DFT results

| Compound | Symmetry | System | Theory | Remark | Result |
|---|---|---|---|---|---|
| SnSi6C2Ge5 | R3m | external pressure of 6 GPa | TM | - | mean density of states in a window of roughly ±0.4 eV centred on EF 0.086 states/eV per atom |
| HgIn4Te3 | Fmmm | - | DFT-LDA | - | mean density of states in a window of roughly ±0.4 eV centred on EF 0.543 states/eV per atom |
| Cu3Y3CdMg2 | Amm2 | ε_biax = -1.5% in the (001) plane | HISS | - | volume per atom 21.3 Å^3/atom |
| MgLu3Rh3Cu2 | Amm2 | -0.8% biaxial strain in the (001) plane | r2SCAN meta-GGA | - | d_max from Rh to its first coordination shell 2.889 Å; ε⊥ (normal to the (001) plane) 0.916 % |
| MgCu5S5Se | P3m1 | +1.5% biaxial strain in the (0001) plane | HSE06 hybrid DFT | - | mean density of states in a window of roughly ±0.4 eV centred on EF 0.523 states/eV per atom |
| Al5Co4Pt | P4/m | - | r2SCAN+SOC | - | net magnetic moment μ 0.19 μB/atom |
| AgRbC2 | P42/mmc | - | GGA-PBEsol | - | volumetric mass density 3.443 g/cm³; average nearest-neighbor distance ⟨dNN⟩ 1.945 Å; a-axis length 5.218 Å; lattice parameter c 7.701 Å; average of the 8 shortest interatomic distances from the Rb site 3.302 Å |
| WNb3SeTe7 | R3m | - | OFR2 | doubtful: it includes the strain energy of another functional's geometry | E_form -0.43 eV atom⁻¹ |